r2SCAN gives Ga₆NiCe in P4/mmm, No. 123 an ε at σ_max in tension of 16 % and a σ_ideal (tension ∥ c) of 8.88 GPa. r2SCAN predicts that DyP in Fm-3m has an ε at σ_max in tension of 20 % and a [100] ideal tensile strength of 13.6 GPa.